Computed values

formula & space group & functional & formation energy [eV per atom] \\
\hline
In2Ga2P3As & #156 & PBEsol & -0.3 \\